Task: estimate the transition-state theory on rev-vdW-DF2//r2SCAN+rVV10 (no better than guessing on published processes) result for the initial uptake of bis(cyclopentadienyl)dimethylhafnium with no inhibitor on bare Cu(111) versus amorphous Al2O3 with 7.2 OH per nm² (precursor at 10 Pa) (remark: this method missed its lab check on sticking probabilities; first steps on ideal surfaces, not a film's selectivity; one patch of a glass that a learned potential made; the limits are for a further step that takes 1 s or no time; the slab has a lower form; this approach missed its lab check on selectivity; uptake on Cu(111) may be too high).
Answer: lower bound on the orders of magnitude by which uptake is faster on Cu(111) than on Al2O3 at 150 °C -10.2, lower bound on the orders of magnitude by which uptake is faster on Cu(111) than on Al2O3 at 250 °C -8.0, lower bound on the orders of magnitude by which uptake is faster on Cu(111) than on Al2O3 at 350 °C -6.4, upper limit of log10(R_Cu(111)/R_Al2O3) for uptake at 150 °C -6.5 and upper limit of log10(R_Cu(111)/R_Al2O3) for uptake at 250 °C -5.3